Simulation summary

Compound & Symmetry & Case & Theory & Ionization potential (IP) [eV] \\
\hline
Ca2Nb2O7 & P21 & (10-1) surface, ending in O over O and Ca, from the bulk band edges & DFT (r2SCAN) & 6.98 \\
(10-10)-oriented trigonal Y$_{6}$FeSi$_{2}$S$_{14}$ surface & P3, No. 143 & top layer half a layer of Fe, then S, S, Y and S, from the bulk band edges & DFT (r2SCAN) & 4.72 \\
(20-1)-oriented monoclinic Y$_{2}$SnSe$_{4}$ surface & C2/m, No. 12 & top layer Se, then Y, from the bulk band edges & hybrid DFT (HSE06) & 4.83 \\
(31-1)-oriented monoclinic CaN surface & C2/m, No. 12 & top layer Ca, then CaN$_{2}$, from the bulk band edges & DFT (r2SCAN) & 2.67 \\
(210)-oriented rock-salt strontium telluride surface & - & top layer half a layer of SrTe, then SrTe, from the bulk band edges & hybrid DFT (HSE06) & 4.92 \\
(10-11)-oriented rhombohedral Sr$_{4}$HfO$_{6}$ surface & R-3c, No. 167 & top layer O, then 2 Sr, from the bulk band edges & hybrid DFT (HSE06) & 4.49 \\
(210)-oriented cubic Mg$_{6}$HfS$_{8}$ surface & Fm-3m, No. 225 & top layer Mg$_{4}$S$_{4}$, then Mg$_{2}$HfS$_{4}$, from the bulk band edges & hybrid DFT (HSE06) & 6.21 \\
(110)-oriented monoclinic Pd(SO$_{4}$)$_{2}$ surface & C2/m, No. 12 & top layer O, then O and S, from the bulk band edges & hybrid DFT (HSE06) & 9.83 \\